Calculated properties

Q: What does PBEsol give for Al$_{4}$PAs$_{3}$ in Pm (at the lattice parameters of Ga$_{4}$PAs$_{3}$)?
A: The calculated minimum direct band gap is 1.598 eV.

Task: estimate the PBEsol result for YScGaN$_{3}$ in P3m1 ((0001) in-plane biaxial strain of -1.2%).
Answer: calculated minimum direct band gap 1.646 eV

Q: What does r2SCAN0+D4 give for Ga$_{4}$Al$_{2}$P$_{5}$As in Pmm2 (under 1 GPa pressure)?
A: The calculated minimum direct band gap is 3.063 eV.

Task: estimate the PBEsol result for Na3SbS4 in I-43m.
Answer: calculated minimum direct band gap 1.847 eV

Task: estimate the HSE06@PBE result for zincite (ZnO).
Answer: calculated minimum direct band gap 2.566 eV
In the lab, it shows a band gap of 3.4 eV (298 K).

Task: estimate the r2SCAN result for CdZnS2 in P-6m2.
Answer: calculated minimum direct band gap 0.692 eV

Q: What does PBE give for MgSiO$_{3}$ in C2/m (under 6 GPa pressure)?
A: The calculated minimum direct band gap is 4.966 eV.
In experiments on MgSiO3 (enstatite, Pbca) at ambient pressure, the band gap is 8.8 eV (300 K, normal-incidence specular reflectance).

Q: What does PBE give for Mg$_{3}$P$_{2}$ in P$\bar{3}$m1 ((0001) in-plane biaxial strain of +0.5%)?
A: The calculated minimum direct band gap is 1.391 eV.
In the lab, unstrained Mg3P2 (Ia-3) shows a band gap of 1.6 eV (approximate value).

Task: estimate the PBE0 result for CdAs$_{2}$ in I4$_{1}$22 ((001) in-plane biaxial strain of +2%).
Answer: calculated minimum direct band gap 2.281 eV

Task: estimate the GW (G₀W₀@PBE) result for InAlN$_{2}$ in P3m1 ((0001) in-plane biaxial strain of +1.5%).
Answer: calculated minimum direct band gap 1.537 eV
As measured, Al0.5In0.5N (alloy, wurtzite, P63mc) has an optical gap of 2.56 eV (film, sputtered on sapphire, degenerate n-type 10^20-10^21 cm-3, Burstein-Moss shifted).

Task: estimate the rev-vdW-DF2 result for WMoTe$_{4}$ in P$\bar{6}$m2 ((0001) in-plane biaxial strain of +3%).
Answer: calculated minimum direct band gap 0.712 eV

Q: What does HSE06 give for La$_{2}$GeSiO$_{7}$ in Cm (at the lattice parameters of In$_{2}$GeSiO$_{7}$)?
A: The calculated minimum direct band gap is 6.245 eV.